Calculated properties

- La4Au3O4Cl (Amm2): r²SCAN shifted to the HSE06 gap computed absorption onset energy minus bandgap 0.59 eV, direct optical absorption onset E<sub>onset</sub> at 10 μm⁻¹ 2.12 eV, theoretical maximum power conversion efficiency of a 0.5 μm thick solar cell from direct absorption 14.4 %